{"compound": "AlAs", "system": "arsenic monovacancy complexed with a beryllium-for-aluminum substitution (VAs–BeAl)", "method": "hybrid DFT (HSE06)", "remark": "the host may rearrange around Be_Al–v_As(-2)", "transition level above valence band (-1/-2) [eV]": 1.96, "transition level below conduction band (-1/-2) [eV]": 0.13}
{"compound": "HgCdO2", "space_group": "C2/m", "system": "indium-for-cadmium substitution (InCd)", "method": "hybrid DFT (HSE06)", "remark": "The perfect crystal gains by a distortion that a defect or a carrier set off in another calculation, so it is probably unstable at 0 K, and these numbers are for the undistorted form", "transition level above valence band (+1/0) [eV]": 1.91, "transition level below conduction band (+1/0) [eV]": 0.07}
{"compound": "InGaAlSb3", "space_group": "Imm2", "system": "magnesium-for-aluminum substitution (MgAl)", "method": "r2SCAN+rVV10 with HSE06 band edges", "transition level above valence band (0/-1) [eV]": 0.02, "transition level below conduction band (0/-1) [eV]": 0.93}
{"compound": "CdZn4Te4Se", "space_group": "Imm2", "system": "aluminum-for-zinc substitution (AlZn), site 4d at 0 0.4 0.03", "method": "hybrid DFT (HSE06)", "transition level above valence band (+1/0) [eV]": 2.01, "transition level below conduction band (+1/0) [eV]": 0.02}
{"compound": "InGaZnO4", "space_group": "P2/m", "system": "fluorine interstitial complexed with a hafnium-for-indium substitution (F_i–Hf_In), an ordered alloy", "method": "hybrid DFT (HSE06)", "remark": "the host may rearrange around Hf_In–F_i(+1); Hf_In–F_i can rearrange into a lower defect", "transition level above valence band (+1/0) [eV]": 0.75, "transition level below conduction band (+1/0) [eV]": 2.23}
{"compound": "CsTmS2", "space_group": "R-3m", "system": "interstitial cesium (Cs_i)", "method": "r2SCAN+rVV10 with HSE06 band edges", "remark": "4f levels left out", "transition level above valence band (+1/0) [eV]": 2.95, "transition level below conduction band (+1/0) [eV]": 0.05}
{"compound": "BaHfF6", "space_group": "Cmme", "system": "Al on Hf's site", "method": "r2SCAN with HSE06 band edges", "remark": "further charges may be stable", "transition level above valence band (0/-1) [eV]": 3.35, "transition level below conduction band (0/-1) [eV]": 6.17}
{"compound": "Cs2Ba3Cu2Sb2S10", "space_group": "C2/m", "system": "hydrogen interstitial (H_i)", "method": "hybrid DFT (HSE06)", "transition level above valence band (+1/-1) [eV]": 1.01, "transition level below conduction band (+1/-1) [eV]": 1.40}
{"compound": "monoclinic ZrO2", "system": "hydrogen interstitial complexed with an oxygen monovacancy (H_i–V_O)", "method": "PBE0", "remark": "the atom fills the vacancy", "transition level above valence band (+3/+1) [eV]": 2.79, "transition level above valence band (+1/0) [eV]": 5.27, "transition level above valence band (0/-1) [eV]": 5.42}
{"compound": "Cu2CdSnSe2S2", "space_group": "C2", "system": "dysprosium-for-cadmium substitution (DyCd)", "method": "hybrid DFT (HSE06)", "remark": "4f levels left out", "transition level above valence band (+1/0) [eV]": 0.86, "transition level below conduction band (+1/0) [eV]": 0.00}
{"compound": "Ge2ON2", "space_group": "Cmc21", "system": "antimony-for-germanium substitution (SbGe)", "method": "hybrid DFT (HSE06)", "remark": "further charges may be stable", "transition level above valence band (+1/-1) [eV]": 3.34, "transition level below conduction band (+1/-1) [eV]": 1.09}
{"compound": "cubic Y2O3", "space_group": "Ia-3", "system": "N on O's site next to a vacancy of O", "method": "hybrid DFT (HSE06)", "remark": "N_O–v_O(+5) may not be converged", "transition level above valence band (+5/+4) [eV]": 0.45, "transition level below conduction band (+5/+4) [eV]": 5.21}
{"compound": "monoclinic RbTaO3", "system": "vanadium-for-tantalum substitution, site 4i at 0.26 0 0.7", "method": "r2SCAN with HSE06 band edges", "remark": "further charges may be stable", "transition level above valence band (-1/-2) [eV]": 4.64, "transition level below conduction band (-1/-2) [eV]": 0.49}
{"compound": "half-Heusler ZrRhSb", "system": "nitrogen-for-antimony substitution (NSb)", "method": "r2SCAN with HSE06 band edges", "transition level above valence band (0/-1) [eV]": 0.57, "transition level below conduction band (0/-1) [eV]": 0.97, "transition level above valence band (-1/-2) [eV]": 0.79, "transition level below conduction band (-1/-2) [eV]": 0.75, "transition level above valence band (-2/-3) [eV]": 1.04, "transition level below conduction band (-2/-3) [eV]": 0.49}
{"compound": "MgO", "system": "magnesium monovacancy (VMg)", "method": "hybrid DFT (HSE06)", "transition level above valence band (-1/-2) [eV]": 1.06, "transition level below conduction band (-1/-2) [eV]": 5.48}
{"compound": "RbSmMo2O8", "space_group": "Pbcn", "system": "substitutional Mg impurity at the Sm site", "method": "r2SCAN with HSE06 band edges", "remark": "4f levels left out", "transition level above valence band (0/-1) [eV]": 1.62, "transition level below conduction band (0/-1) [eV]": 3.49}
{"compound": "Sb2Te2S", "space_group": "R-3m", "system": "interstitial Sb", "method": "hybrid DFT (HSE06)", "remark": "further charges may be stable", "transition level above valence band (+3/+2) [eV]": 0.46, "transition level below conduction band (+3/+2) [eV]": 0.00, "transition level above valence band (+2/+1) [eV]": 0.46, "transition level below conduction band (+2/+1) [eV]": 0.00, "transition level above valence band (+1/0) [eV]": 0.46, "transition level below conduction band (+1/0) [eV]": 0.00}
{"compound": "Cd2ZnTe3", "space_group": "Cc", "system": "cobalt-for-zinc substitution (CoZn)", "method": "r2SCAN+rVV10 with HSE06 band edges", "transition level above valence band (0/-1) [eV]": 1.44, "transition level below conduction band (0/-1) [eV]": 0.32}
{"compound": "C17H16N2", "space_group": "P-1", "system": "hydrogen monovacancy (VH), site 2i at 0.44 0.54 0.37", "method": "r2SCAN+rVV10 with HSE06 band edges", "transition level above valence band (+1/0) [eV]": 1.06, "transition level below conduction band (+1/0) [eV]": 2.52}
{"compound": "MgCdSi2As4", "space_group": "I-4", "system": "lithium-for-magnesium substitution (LiMg)", "method": "r2SCAN with HSE06 band edges", "transition level above valence band (0/-1) [eV]": 0.03, "transition level below conduction band (0/-1) [eV]": 1.85}
{"compound": "PdSe", "space_group": "P42/mbc", "system": "I on Se's site, site 16i at 0.11 0.82 0.22", "method": "r2SCAN with HSE06 band edges", "remark": "further charges may be stable", "transition level above valence band (+1/0) [eV]": 0.91, "transition level below conduction band (+1/0) [eV]": 0.01}
{"compound": "MgZnS2", "space_group": "P-4m2", "system": "manganese-for-magnesium substitution (MnMg)", "method": "r2SCAN with HSE06 band edges", "remark": "Its formation energy is below zero at every Fermi level, so either the crystal takes up this defect in bulk, or a competing phase that would limit it isn't listed", "transition level above valence band (+1/0) [eV]": 0.55, "transition level below conduction band (+1/0) [eV]": 3.26}
{"compound": "geikielite (MgTiO3)", "space_group": "R-3", "system": "Li on Mg's site", "method": "hybrid DFT (HSE06)", "remark": "further charges may be stable", "transition level above valence band (+1/-1) [eV]": 0.92, "transition level below conduction band (+1/-1) [eV]": 4.39}
{"compound": "Ba2YAlSe5", "space_group": "P-1", "system": "lanthanum-for-barium substitution (LaBa), site 2i at 0.13 0.48 0.29", "method": "r2SCAN+rVV10 with HSE06 band edges", "transition level above valence band (+1/0) [eV]": 2.48, "transition level below conduction band (+1/0) [eV]": 0.05}